Calculated properties

triclinic LiAgIn$_{2}$Se$_{3}$Te (P1, No. 1) / PBEsol / transverse speed of sound in a polycrystal: 1.594 km/s / elastic Debye temperature: 175.7 K